Calculated properties

| crystal | symmetry | expt. | functional | remark | result |
|---|---|---|---|---|---|
| Sr7Co6O19 | P2/c | - | r²SCAN | - | average volume per atom 11.9 Å³/atom |
| Sn3Ge8VTe12 | Cm | - | r²SCAN+rVV10 | the magnetic order is undecided | site magnetic moment (max.) 2.63 μ_B; volume magnetization μ_0M 0.05 T; energy of the lowest non-ferromagnetic order relative to the ferromagnetic state 3 meV per magnetic atom |
| Ti2TaC2 | C2/c | - | PBEsol | - | formation energy -0.77 eV per atom |
| half-Heusler YPtBi | - | - | r²SCAN | - | average volume per atom 25.1 Å³/atom |
| BiSc3O6 | R-3 | - | r²SCAN | - | B_0 158 GPa |
| FeSb2Se4 | C2/m | - | r²SCAN+rVV10 | - | area-normalized exfoliation energy 25.2 meV Å⁻²; exfoliation energy per unit area without the van der Waals term 9.26 meV Å⁻² |
| Sc16Al47Si (100) | I4/mmm | - | r²SCAN | - | surface energy 1.52 J/m^2 |
| trigonal Mg3As2 | - | Mg3As2 (phase not stated): formation enthalpy -371.5 kJ/mol (298 K) | r²SCAN | - | formation energy -0.76 eV per atom |